## tetragonal zircon BiVO4 (space group I41/amd), (110) surface, 5.2 Å film
r2SCAN results
mean nearest-neighbour distance: 1.797 Å
distance between the top and bottom atomic planes of the slab: 4.432 Å
shortest interatomic distance: 1.653 Å

## (11-20) NbSiC2 surface (space group R3m, No. 160), 6.4 Å film
PBE results
mean nearest-neighbour distance: 1.898 Å
distance between the top and bottom atomic planes of the slab: 4.856 Å
shortest interatomic distance: 1.811 Å

## ThCu2Ge2 (space group I4/mmm), (100) surface, 4.1 Å film
PBEsol results
mean nearest-neighbour distance: 2.501 Å
distance between the top and bottom atomic planes of the slab: 2.330 Å
shortest interatomic distance: 2.362 Å

## vanadium molybdenum oxide VMoO5 (space group P4/n, No. 85), two-dimensional structure, 1 layer
r²SCAN+D3(BJ) results
mean nearest-neighbour distance: 1.706 Å
out-of-plane distance between the outermost atoms: 6.346 Å
a: 6.445 Å

## (010) marcasite-type FeSe2 surface (space group Pnnm, No. 58), 14.5 Å film
PBE results
remark: doubtful
mean nearest-neighbour distance: 2.337 Å
distance between the top and bottom atomic planes of the slab: 13.18 Å
shortest interatomic distance: 2.253 Å

## (001) tetragonal BaO2 surface (space group I4/mmm, No. 139), 10.3 Å film
r2SCAN results
mean nearest-neighbour distance: 1.879 Å
distance between the top and bottom atomic planes of the slab: 8.334 Å
shortest interatomic distance: 1.479 Å

## cobalt nickel silicide CoNi2Si6 (space group Immm, No. 71), (001)-oriented surface, 17.0 Å film
PBEsol results
mean nearest-neighbour distance: 2.296 Å
distance between the top and bottom atomic planes of the slab: 15.14 Å
shortest interatomic distance: 2.246 Å

## (111) cuprite-structure Ag2O surface, 5.4 Å film
LDA results
mean nearest-neighbour distance: 2.017 Å
distance between the top and bottom atomic planes of the slab: 4.080 Å
shortest interatomic distance: 1.990 Å

## (100) CsO3Cl surface (space group Pmn2_1, No. 31), 9.8 Å film
PBE results
mean nearest-neighbour distance: 1.843 Å
distance between the top and bottom atomic planes of the slab: 8.581 Å
shortest interatomic distance: 1.506 Å

## copper hafnium phosphide Cu2HfP2 (space group P-3m1, No. 164), (0001)-oriented surface, 12.2 Å film
PBEsol results
mean nearest-neighbour distance: 2.318 Å
distance between the top and bottom atomic planes of the slab: 9.765 Å
shortest interatomic distance: 2.190 Å

## gallium scandium oxide GaScO3 (space group P3m1, No. 156), two-dimensional structure, 1 layer
PBE+D3(BJ) results
mean nearest-neighbour distance: 1.905 Å
out-of-plane distance between the outermost atoms: 4.545 Å
a: 3.186 Å

## calcium aluminum germanide CaAl2Ge2 (space group P-3m1, No. 164), (11-20)-oriented surface, 4.2 Å film
PBE results
mean nearest-neighbour distance: 2.637 Å
distance between the top and bottom atomic planes of the slab: 2.586 Å
shortest interatomic distance: 2.540 Å